Calculated properties

tetragonal Zr4GaGe7 [#119]; r2SCAN; bulk modulus: 118 GPa
monoclinic Sc6Bi5Te [#12]; r2SCAN; bulk modulus: 64 GPa
lanarkite (monobasic lead sulfate); r²SCAN0; theoretical band gap: 5.35 eV
orthorhombic LiSrGe2 [#62]; r2SCAN; root-mean-square Fermi velocity: 5.73 10⁵ m/s; plasma frequency along a: 3.43 eV; plasma frequency along b: 4.01 eV; plasma frequency along c: 1.38 eV
Ta8B11 [Imm2]; r2SCAN; volume: 10.4 Å³ per atom
rhombohedral Y5N [#166]; r2SCAN; volume: 27.2 Å³ per atom
Ho3Ni2Sn3 [Cmcm]; r2SCAN; density: 9.29 g/cm³; energy above competing phases: 3 meV/atom; states at Fermi level: 0.35 per eV per atom
Mn4FeGa [Amm2]; r2SCAN (remark: the magnetic order is undecided); largest atomic moment: 3.70 μB; magnetisation: 0.00 T; size of the spin polarisation at Fermi level: 0.00 %; lead of parallel spins over the best other order: -71 meV per magnetic atom